Calculated properties

compound; space group; method; theoretical band gap [eV]
tetragonal TaNbWC3; I4mm, No. 107; PBEsol; 0.00